According to MACE-MPA-0 (machine-learned potential), La3CoO (Pm-3m) has a Hill shear modulus of 21.54 GPa, a Young's modulus (Voigt–Reuss–Hill average) of 57.21 GPa, a second-order elastic constant C11 of 88.14 GPa, a second-order elastic constant C12 of 39.14 GPa, a second-order elastic constant C44 of 19.76 GPa and an isotropic Poisson ratio (VRH) of 0.328.

According to vdW-DF-cx, ScPt2Cd (P4/mmm) (using the ScPt2Zn cell parameters) has a density of states within about 0.2 eV of the Fermi energy of 0.266 states/eV per atom and a ⟨v_F⟩ of 7.616 10⁵ m/s.